Within DFT-LDA, CrTiCN (Cm, monoclinic) (-0.75% equibiaxial strain in (001)) is found to have a net spin moment of 0.00 μB/atom. FeCoO2 (P2/m, monoclinic) was studied in DFT (PBEsol), where its net spin moment equals 0.00 μB/atom. Within hybrid DFT (HSE06), LiMg6MnO8 (P4/mmm) is found to have a net spin moment of 0.25 μB/atom. Within DFT (PBE), Fe2CS (Pmc21) is found to have a net spin moment of 0.18 μB/atom.